PBEsol + spin-orbit coupling predicts that RhPtSb2 (space group P-3m1) has a phonon energy below which half of the resistivity at 77 K lies of 7.6 meV.